Calculated properties

PBE gives the (10-10) facet of InGaBiI in P6_3mc (thickness t = 8.8 Å) a work function of 4.5 eV.
PBE predicts that Bi_{Zn} in ordered Cd0.5Zn0.5Se0.5Te0.5 in R3m (1 out of 7) (remark: doubtful: it includes the strain energy of another functional's geometry) has a ΔE_sub of 1.5 eV.
SevenNet-0 (machine-learned potential) predicts that chromium tetraboride in Immm has an E_f of -0.4 eV atom⁻¹.
r2SCAN gives neutral V_{La} in rhombohedral lanthanum oxyfluoride (supercell of 24 atoms) an average displacement of first-nearest-neighbor atoms away from the defect site of 0.148 Å and a maximum atomic displacement in the host lattice of 0.252 Å.